DFT results

- alpha-Al2O3 (space group R-3c, #167), P at the O position (P_{O}), uncharged, spin moment 1 μB per defect, 1e20 defects per cm³, 300 K, single-mode relaxation time approximation: HSE06 (partly with r2SCAN force constants) + T-matrix and Boltzmann transport (remark: the same calculation in r2SCAN missed its lab check; leaves out scattering by the defect's spin or reorientation) frequency up to which the spectral thermal conductivity integrates to 50% of κ_lat 3.9 THz, Λph at 50% cumulative κph 51 nm
- the reaction CHOH* → CH* + OH* on Si-terminated C49-TiSi2(021) (axes a < c < b): harmonic transition-state theory on rev-vdW-DF2 (remark: this method missed its lab check on barriers) log₁₀ of the forward rate constant kf (s⁻¹) at 200 °C 6.4, log₁₀ of the forward rate constant kf (s⁻¹) at 300 °C 7.6, log₁₀ of the forward rate constant kf (s⁻¹) at 400 °C 8.4, log10 of the reverse reaction rate per site in s⁻¹ at unit coverages and 300 °C -12.0
- bare β-Si3N4(0001), reaction Si2Cl6 → SiCl3* + SiCl3* (dissociative adsorption; SiCl3 = trichlorosilyl), calculated in a cell of 1.50 square nanometers: RPBE//r2SCAN+rVV10 (remark: not checked against measurements; other bonds change too) reaction energy ΔE (separated reactants → product) -2.50 eV
- otherwise H-covered Si(001)-2×1, reaction GeH3* + H* → GeH2* + H2(g) (elimination from an adsorbed fragment; the group's H leaves with the other site's H, and its Ge atom bonds to that site) at the two atoms of one dimer (Si-GeH3 and Si-H), 2.36 nm² cell: r2SCAN+rVV10 (remark: not checked against measurements; a lower path may exist; the saddle may be that of another motion) activation energy 2.81 eV, activation energy of the reverse reaction starting from the adsorbed products 1.59 eV
- ZnGaInO4 (space group P2/m, #10), vacancy–Sn defect pair (V_{O}–Sn_{Ga}), no cation disorder, lowest-energy defect geometry at each charge: DFT-r2SCAN (remark: the pair may not be bound; not checked against measurements) relaxation volume at charge +3, Fermi level at the top of the valence band 20.8 Å³, Ω_rel for q = +3 with EF at the conduction-band minimum 30.3 Å³, ∂E^f/∂ε_biax, (001) plane, tensile ε > 0, q = +3, EF = VBM 95 meV/%, dE_f/dε (uniaxial stress ∥ [100], tensile ε > 0, q = +3, EF = E_VBM) -15 meV/%
- Ir grown pseudomorphically on Pt(110), 3 monolayers: r2SCAN+rVV10 (remark: the program warned about an electronic state; the slab's magnetism may be an artefact) surface work function 4.88 eV, closest film–substrate contact to Pt, first film layer 2.72 Å, net atomic charge from Bader analysis, per first-layer atom 0.10 e, surface-layer spin moment per atom, magnitude, from Hirshfeld analysis 0.22 μB, top-layer d-band center, εd − EF -2.15 eV
- splitting of a free AlFCl2 molecule into neutral AlCl2 and F fragments: r2SCAN-D4//ωB97X-D3(BJ) (remark: not checked against measurements) BDE(0 K) 6.46 eV
- a-InGaZnO (In:Ga:Zn = 1:3:2), In atom (with a share of the trapped electrons; neighbours O at 2.09, 2.17, 2.25 and 2.40 Å; nearest metal Zn at 2.67 Å; 3.27 Å from the defect) at interstitial H (charge -1; as a hydroxyl; nearest metals Ga at 2.4 Å, Zn at 2.6 Å, In at 2.9 Å, Zn at 3.0 Å and Zn at 3.0 Å): DFT-r2SCAN (remark: not checked against measurements; a learned potential made the glass; metals trap two of the electrons, and in HSE06 such forms are almost never as stable as charge +1; includes a lasting rearrangement of the glass; without the cell's charged background, about 0.2 eV higher per unit of positive charge; with the core hole its sign may differ) In 1s binding energy shift without final-state effects, relative to the In average in the defect-free film -0.07 eV, In 1s binding energy shift in the initial-state approximation, relative to the same atom without the defect 0.06 eV